Crystal	Space group	Functional	Effective mass of electrons [mₑ]
Cs2CaPuBr6	Fm-3m	r2SCAN+rVV10	0.38
LiNaNH	Pnma	r2SCAN	0.38
AlScAg2O4	P-3m1	r2SCAN	0.53
Sr2GeS4	Ama2	r2SCAN+rVV10	0.60
In2NpI4Br2	C2/m	r2SCAN+rVV10	6.00
TaNa3SeS3	R3m	r2SCAN+rVV10	2.80
Cu2Mg2Sr3As4	P-3m1	r2SCAN	0.73
Li2KSbI6	R-3	r2SCAN+rVV10	4.10
U4Sr3N9	R3	r2SCAN	13.00
Sn2RbCs2Br7	I4/mmm	r2SCAN+rVV10	0.26
AgSrPoF	P4/nmm	r2SCAN	0.18
SnNpLi2Br8	P-1	r2SCAN+rVV10	22.00
VSeI	I-4m2	r2SCAN+rVV10	23.00
C15H13Br4NO4	P-1	r2SCAN+rVV10	25.00
(CH3NH3)2AgInBr6	P-3	r2SCAN+rVV10	0.97
C10H12N8O4	C2/c	r2SCAN+rVV10	13.00
K2Fe2SeS3	P1	r2SCAN+rVV10	4.70
In2Zn3Se6	R3	r2SCAN+rVV10	0.15
UP2S6	P42/m	r2SCAN+rVV10	4.10
Co2CsSbBr8	R-3	r2SCAN+U+rVV10	10.00
RbNbWO6	Imma	r2SCAN	1.00
LaYbO3	Pnma	r2SCAN	25.00
AlZnRbAs2	Cmme	r2SCAN+rVV10	0.34
AlBO3	Pnma	r2SCAN	1.10